First-principles data

Task: estimate the RPBE result for H at the coincidence boundary between Mo (110) and Ru (0001) (1 solute per 1.05 nm², 15:16 surface unit cell match, twist angle 24.7°, Ru strain 3% and 0.9%) (remark: not checked against measurements; an idealized interface, with no sites tried inside the Ru).
Answer: segregation energy from an interstitial site in bulk Mo (negative if bound) (most stable site) -0.47 eV

Q: What does DFT (r2SCAN) give for O impurity at the bcc Mo Σ7 (321)[-111] symmetric tilt GB (solute on the most highly compressed Mo site, 0.93 nm² of boundary per solute atom) (remark: this method missed its lab check; the solute relaxes over 1 Å off that site)?
A: The segregation energy from an interstitial site in bulk Mo (negative if bound) is -1.06 eV.

Task: estimate the DFT (PBEsol) result for H segregated to the coincidence interface between Mo(110) and Si-terminated 3C-SiC(111) (solute coverage 1 atom per 0.84 nm², 6:5 coincidence cell, 19.5° rotation, SiC strained 2.3% and 0.2%) (remark: not checked against measurements; an idealized interface, with no sites tried inside the SiC).
Answer: segregation energy from an interstitial site in bulk Mo (negative if bound) (most stable site) -0.79 eV

Task: estimate the RPBE result for C-segregated Mo(001)/TiN(001) coincidence interface (solute coverage 1 atom per 0.79 nm², 8:9 coincidence cell, 45° rotation, TiN strained -0.7% and -0.7%) (remark: not checked against measurements; an idealized interface, with no sites tried inside the TiN).
Answer: segregation energy from an interstitial site in bulk Mo (negative if bound) (most stable site) -2.05 eV